1. aqueous [Ga(C6H12NO4)(H2O)2]²⁺, octahedral, singlet, ligand bound by 2 alcohol OH, 1 amine N and 1 carboxyl O, protonated at coordinated alcohol O ×2; ligand, in any protonation state: bicinate: B3LYP-D4/C-PCM with 12 explicit outer waters mean coordination bond length ⟨Ga–O(carboxyl)⟩ 1.966 Å, mean d(Ga–OH, alcohol) 2.027 Å, average Ga–N(amine) bond length 2.115 Å, mean Ga–O(aqua) distance 1.961 Å, H-bond count with outer waters (solute as donor) 6, total number of HBs accepted from the outer solvating waters 2